Computed values

A neutral Ti vacancy in TiSn2S6 (P-3m1) (36-atom cell) was studied in vdW-DF-cx (remark: doubtful: the moment doesn't fit the electron count, so bands are partly filled on this k-mesh), where its calculated largest energy gap near the Fermi level equals 0.405 eV and its calculated electronic gap between occupied and empty levels equals 0.000 eV.
A neutral bismuth monovacancy (V_{Bi}) in R-phase FeBiO3 (30-atom cell, chemical potentials of the pure elements) was studied in DFT-PBE, where its defect formation enthalpy ΔHf equals 3.6 eV.
Within DFT-PBE, aluminum replacing silicon (Al_{Si}) in GeSiC2 (R3m, no. 160) (1/7 substitution) is found to have a substitution energy of 0.2 eV.
Within PBEsol+D3(BJ), a neutral cadmium monovacancy (V_{Cd}) (site 5 of 6) in Cd6SSe5 (Cm, no. 8) (supercell of 24 atoms) (remark: doubtful) is found to have a net spin magnetic moment per cell of 0.341 Bohr magnetons and a largest single-site spin moment (m_max) of 0.112 Bohr magnetons.